First-principles data

## Ni (space group Fm-3m), ferromagnetic
PBEsol on rescaled RPBE geometries results
magnetization M: 0.61 Bohr magnetons per atom
lab value: saturation moment per atom = 0.606 μB (fcc, 0 K)